DFT (PBE) run on Ta4MoS10, atomically thin sheet finished: work function = 5.88 eV
DFT (r2SCAN) run on Nb4Te3SSe4, atomically thin sheet (remark: doubtful) finished: work function = 5.03 eV